Simulation summary

## InAgSbS4 (Imma, No. 74)
DFT (r2SCAN) results
remark: metallic, and in good metals electrons carry most of the heat
ratio of bulk to shear moduli (K/G): 3.73
longitudinal speed of sound: 4.34 km s⁻¹
transverse sound velocity: 1.93 km s⁻¹
average sound speed v_avg: 2.18 km s⁻¹
characteristic Debye temperature Θ: 227 K
minimal lattice thermal conductivity (k_min): 0.56 W m-1 K-1

## Ba4Hf3TiO12 (Amm2)
DFT (r2SCAN) results
ratio of bulk to shear moduli (K/G): 1.54
longitudinal speed of sound: 6.18 km s⁻¹
transverse sound velocity: 3.65 km s⁻¹
average sound speed v_avg: 4.04 km s⁻¹
characteristic Debye temperature Θ: 496 K
minimal lattice thermal conductivity (k_min): 1.3 W m-1 K-1

## ZnAu6Ni (P4/mmm, No. 123)
DFT (r2SCAN) results
remark: metallic, and in good metals electrons carry most of the heat
ratio of bulk to shear moduli (K/G): 5.76
longitudinal speed of sound: 3.38 km s⁻¹
transverse sound velocity: 1.27 km s⁻¹
average sound speed v_avg: 1.44 km s⁻¹
characteristic Debye temperature Θ: 169 K
minimal lattice thermal conductivity (k_min): 0.51 W m-1 K-1

## tongbaite (chrome carbide)
DFT (r2SCAN) results
remark: metallic, and in good metals electrons carry most of the heat
ratio of bulk to shear moduli (K/G): 1.41
longitudinal speed of sound: 8.22 km s⁻¹
transverse sound velocity: 4.97 km s⁻¹
average sound speed v_avg: 5.49 km s⁻¹
characteristic Debye temperature Θ: 789 K
minimal lattice thermal conductivity (k_min): 2.4 W m-1 K-1

## Al5Rh6Si (Immm, No. 71)
DFT (r2SCAN) results
remark: metallic, and in good metals electrons carry most of the heat
ratio of bulk to shear moduli (K/G): 2.42
longitudinal speed of sound: 6.42 km s⁻¹
transverse sound velocity: 3.31 km s⁻¹
average sound speed v_avg: 3.71 km s⁻¹
characteristic Debye temperature Θ: 468 K
minimal lattice thermal conductivity (k_min): 1.3 W m-1 K-1

## Zn2AuCa2P3 (P63/mmc, No. 194)
DFT (r2SCAN) results
ratio of bulk to shear moduli (K/G): 1.82
longitudinal speed of sound: 5.02 km s⁻¹
transverse sound velocity: 2.83 km s⁻¹
average sound speed v_avg: 3.14 km s⁻¹
characteristic Debye temperature Θ: 345 K
minimal lattice thermal conductivity (k_min): 0.81 W m-1 K-1

## Zn11IrLa (C2/m, No. 12)
DFT (r2SCAN) results
remark: metallic, and in good metals electrons carry most of the heat
ratio of bulk to shear moduli (K/G): 2.06
longitudinal speed of sound: 4.38 km s⁻¹
transverse sound velocity: 2.38 km s⁻¹
average sound speed v_avg: 2.66 km s⁻¹
characteristic Debye temperature Θ: 315 K
minimal lattice thermal conductivity (k_min): 0.81 W m-1 K-1

## stibivanite-2M (VSb2O5)
r2SCAN+U results
ratio of bulk to shear moduli (K/G): 1.17
longitudinal speed of sound: 3.40 km s⁻¹
transverse sound velocity: 2.15 km s⁻¹
average sound speed v_avg: 2.37 km s⁻¹
characteristic Debye temperature Θ: 285 K
minimal lattice thermal conductivity (k_min): 0.70 W m-1 K-1

## InZn2SrGe (I4mm, No. 107)
DFT (r2SCAN) results
remark: metallic, and in good metals electrons carry most of the heat
ratio of bulk to shear moduli (K/G): 1.71
longitudinal speed of sound: 4.02 km s⁻¹
transverse sound velocity: 2.30 km s⁻¹
average sound speed v_avg: 2.56 km s⁻¹
characteristic Debye temperature Θ: 272 K
minimal lattice thermal conductivity (k_min): 0.61 W m-1 K-1

## C12H10Cu2N4O8 (P21/c, No. 14)
r2SCAN+rVV10 results
ratio of bulk to shear moduli (K/G): 1.90
longitudinal speed of sound: 3.66 km s⁻¹
transverse sound velocity: 2.04 km s⁻¹
average sound speed v_avg: 2.27 km s⁻¹
characteristic Debye temperature Θ: 318 K
minimal lattice thermal conductivity (k_min): 0.95 W m-1 K-1

## teepleite (Na2BO4H4Cl)
DFT (r2SCAN) results
ratio of bulk to shear moduli (K/G): 1.64
longitudinal speed of sound: 5.62 km s⁻¹
transverse sound velocity: 3.26 km s⁻¹
average sound speed v_avg: 3.62 km s⁻¹
characteristic Debye temperature Θ: 493 K
minimal lattice thermal conductivity (k_min): 1.4 W m-1 K-1

## zincblende mercury sulfide
r2SCAN+rVV10 results
ratio of bulk to shear moduli (K/G): 4.73
longitudinal speed of sound: 3.24 km s⁻¹
transverse sound velocity: 1.31 km s⁻¹
average sound speed v_avg: 1.49 km s⁻¹
characteristic Debye temperature Θ: 150 K
minimal lattice thermal conductivity (k_min): 0.38 W m-1 K-1
lab value: HgS (cinnabar, P3121): longitudinal speed of sound 2.4 km/s, transverse speed of sound 1.27 km/s; HgS (phase not stated): Debye temperature 152 K (calorimetric, extrapolated to 0 K)